## Ti [P63/mmc, #194], Na solute
PBEsol on r2SCAN geometries results
remark: the same calculation in r2SCAN missed its lab check on differences between solutes; this route is in doubt
equilibrium activation energy of diffusion by vacancies, from its most stable site: 2.53 eV

## Re [P63/mmc, #194], Sc solute
optB86b-vdW on r2SCAN geometries results
remark: the same calculation in r2SCAN missed its lab check on differences between solutes
equilibrium activation energy of diffusion by vacancies, from its most stable site: 4.51 eV

## W [Pm-3n, #223], Ga solute
RPBE on r2SCAN geometries results
remark: the same calculation in r2SCAN missed its lab check on differences between solutes
equilibrium activation energy of diffusion by vacancies, from its most stable site: 5.99 eV

## Ag [Fm-3m, #225], Os solute
DFT (r2SCAN) results
remark: this method missed its lab check on differences between solutes
equilibrium activation energy of diffusion by vacancies, from its most stable site: 2.15 eV

## Nb [Im-3m], dissolved Be
PBEsol on r2SCAN geometries results
remark: the same calculation in r2SCAN missed its lab check on differences between solutes
equilibrium activation energy of diffusion by vacancies, from its most stable site: 3.40 eV